Calculated properties

| formula | system | theory | remark | Ga 1s XPS binding energy shift (initial-state approximation) referenced to the mean of all Ga sites in the defect-free film [eV] | initial-state Ga 1s core-level shift (CLS) from the same atom's binding energy in the pristine structure [eV] |
|---|---|---|---|---|---|
| amorphous InGaZnO4 | Ga atom (bonded to 4 O; 3.93 Å from the defect) at an O vacancy holding one H (charge +1; as H on metal; the missing O was bonded to 1 In, 1 Ga and 2 Zn; nearest metals Ga at 1.9 Å, In at 2.3 Å, Zn at 2.6 Å, Zn at 3.1 Å and In at 3.6 Å) | r2SCAN meta-GGA | not checked against measurements; a learned potential made the glass; includes a lasting rearrangement of the glass; without the cell's charged background, about 0.2 eV higher per unit of positive charge; with the core hole its sign may differ | -0.35 | -0.44 |